Computed values

formula	symmetry	system	functional	density of states N(E) averaged over approximately EF ± 0.4 eV [states/eV per atom]
tetragonal Pt2CuAl	I4/mmm	Pt_Cu× defect, supercell size: 32 atoms	HSE	0.206